Simulation summary

monoclinic Y4SiSeS2 in P2/m, No. 10
functional: r2SCAN
mean interband ε2 from 800 to 2500 nm: 6.9

tetragonal La2AgSb4 in P-4m2, No. 115
functional: r2SCAN+rVV10
mean interband ε2 from 800 to 2500 nm: 20

tetragonal AcRuAsH in P4/nmm, No. 129
functional: r2SCAN
mean interband ε2 from 800 to 2500 nm: 8.3

monoclinic Pd8Sn2P in C2/m, No. 12
functional: r2SCAN
mean interband ε2 from 800 to 2500 nm: 36

orthorhombic Ca3Pt2Sb3 in Cmcm, No. 63
functional: r2SCAN
mean interband ε2 from 800 to 2500 nm: 14

orthorhombic CaLaPtAu in Amm2, No. 38
functional: r2SCAN
mean interband ε2 from 800 to 2500 nm: 29

orthorhombic YZrGa3 in Cmcm, No. 63
functional: r2SCAN
mean interband ε2 from 800 to 2500 nm: 26

monoclinic PdAu6Al2 in C2/m, No. 12
functional: r2SCAN
mean interband ε2 from 800 to 2500 nm: 40